r²SCAN+D4 gives CsBaCO₃F (space group P6̄m2, No. 187) a formation energy of -2.62 eV atom⁻¹.